DFT results

Compound; Symmetry; System; Functional; Result
Ti2Zr2CN3; #166; -0.75% biaxial strain in the (0001) plane; TPSS; density of electronic states g(E) within roughly 0.2 eV on either side of the Fermi level 0.329 states/eV per atom
ordered Ba0.5Sr0.5TiO3; #123; -1.5% biaxial strain in the (110) plane, other dimensions held; r2SCAN; "strain energy Es 8.671 meV atom⁻¹; half-trace of the in-plane stress tensor (compression negative) -7.287 GPa"
HfTiGe2; Amm2; -; PBEsol; calculated band gap 0.00 eV
Bi2InGaO6; P-6m2; -; PBEsol; direction-averaged hole mass mh (harmonic mean) 1.317 mₑ